compound, symmetry, functional, largest atomic moment [μB], magnetisation [T], lead of parallel spins over the best other order [meV per magnetic atom]
Pd(BF4)F, Cmcm, r2SCAN, 1.26, 0.00, -275